{"formula": "SiH₂SiH₂(ads) → 2 SiH₂(ads) on Mo(111)", "xc": "rev-vdW-DF2", "remark": "not checked against measurements", "ΔE of reaction with adsorbates at infinite separation [eV]": -1.34}
{"formula": "RuO₄* → RuO₃* + O* on Ru(0001)", "xc": "r2SCAN+rVV10//rev-vdW-DF2", "remark": "this method puts whole depositions too far uphill", "ΔE of reaction with adsorbates at infinite separation [eV]": -1.35}
{"formula": "bare Co(0001)", "case": "reaction Ru(tmm)(CO)3 → C7H5O3Ru* + H* (by C-H scission; Ru(tmm)(CO)3 = tricarbonyl(trimethylenemethane)ruthenium) at a full inhibitor layer of ethanol (bound by EtOH → C2H5O* + ½ H2; 5.4 per nm²), 1.47 nm² cell", "xc": "r2SCAN+rVV10", "remark": "not checked against measurements; the inhibitors move aside, over an unknown barrier", "ΔEr for forming the adsorbed products from the non-interacting reactants [eV]": 0.79}
{"formula": "amorphous SiO2 with 4.1 OH per nm²", "case": "reaction O-[C8H11O2Si]* + Hf(NMe2)4 → O-Hf(NMe2)3* + [C8H11O2Si]NMe2 (Hf(NMe2)4 = tetrakis(dimethylamido)hafnium) at a full inhibitor layer of trimethoxy(phenyl)silane (bound by SiPh(OMe)3 + H* → SiC8H11O2* + CH4O; 2.1 per nm²), less one molecule per cell,, 1.45 nm² cell", "xc": "HSE06-D3(BJ)//r2SCAN+rVV10", "remark": "not checked against measurements; one patch of a glass that a learned potential made; the reference layer relaxed to a lower form; the slab has a lower form", "ΔEr for forming the adsorbed products from the non-interacting reactants [eV]": -0.34, "net reaction energy with reactants and products at infinite separation [eV]": -0.21}
{"formula": "amorphous Al₂O₃ with 7.2 OH per 100 Å² of surface", "case": "reaction [C6H13S]* + MoCl5 → Cl* + [C6H13S]MoCl4 at a full inhibitor layer of hexanethiol (bound by HexSH + OH* → C6H13S* + H2O; 4.5 per nm²), less one molecule per cell,, 1.11 nm² cell", "xc": "r2SCAN+rVV10", "remark": "not checked against measurements; one patch of a glass that a learned potential made; the separated products may be too high; the slab has a lower form", "net reaction energy with reactants and products at infinite separation [eV]": -0.24}